Computed values

When the (100) surface of Li2Bi2Se3S (space group Imm2) (8.4 Å film) is calculated with DFT (LDA), the IP is 5.02 eV.